First-principles data

Mg2AlSn (space group P21/m); r²SCAN; colour CIELAB (L*): 85; colour CIELAB (a*): -1; colour CIELAB (b*): -5; colour CIELAB (C*): 5
Zn₂Ga₃ (space group C2/m, monoclinic); r²SCAN; states at the Fermi level: 0.33 per eV per atom
Ti₃IrGa₂ (space group C2/c, monoclinic); r²SCAN; resistivity times mean free path along worst axis: 23.3 ×10⁻¹⁶ Ω m²
L10 PdZn (space group P4/mmm); r²SCAN; electrons per atom (filled shells, Pd 4d): 9.6; band centre from the Fermi level (filled shells, Pd 4d): -3.39 eV; electrons per atom (filled shells, Zn 3d): 10; band centre from the Fermi level (filled shells, Zn 3d): -7.56 eV
Mg7Ti (space group Fm-3m); r²SCAN; log moment slope with log volume: 0.38; hydrostatic bulk modulus: 44.2 GPa
NaLiAg₂Cl₄ (space group Pmn2₁, orthorhombic); r²SCAN+rVV10; distance to the next valence band: 0.00 eV
Au₄Sb₂Te₃ (space group C2/m, monoclinic); r²SCAN+rVV10; electrons per atom (filled shells, Au 5d): 9.6; band centre from the Fermi level (filled shells, Au 5d): -4.71 eV; electrons per atom (filled shells, Sb 5s): 1.8; band centre from the Fermi level (filled shells, Sb 5s): -9.26 eV; electrons per atom (filled shells, Sb 5p): 3.2; band centre from the Fermi level (filled shells, Sb 5p): -3.65 eV
Hf₃GeCN (space group P3̄m1, trigonal); r²SCAN; formation energy: -1.2 eV per atom
SrGaAl (space group P4/nmm, tetragonal); r²SCAN (remark: metallic, and in good metals electrons carry most of the heat); bulk over shear modulus: 1.28; longitudinal sound speed: 4.55 km/s; transverse sound speed: 2.81 km/s; mean sound speed: 3.10 km/s; Debye temperature: 317 K; minimum lattice thermal conductivity: 0.66 W/(m K)
Pd₆Si₂B (space group P6̄2m, hexagonal); r²SCAN; volume: 13 Å³ per atom
C₁₅H₁₃ClN₂O₂ (space group P1̄, triclinic); r²SCAN+rVV10; electron density of states mass: 8.0 m_e; effective density of conduction states at 300 K: 5.7e+20 per cm³; distance to the next conduction band: 0.02 eV; hole mass: 5.3 m_e; hole density of states mass: 7.1 m_e; effective density of valence states at 300 K: 4.8e+20 per cm³
C₅H₉Cl₄FeN₂ (space group P2₁, monoclinic); r²SCAN+rVV10; mean Bader charge (N): -1.34 e; mean Bader charge (H): 0.11 e; mean Bader charge (Fe): 1.53 e; mean Bader charge (C): 0.51 e; mean Bader charge (Cl): -0.60 e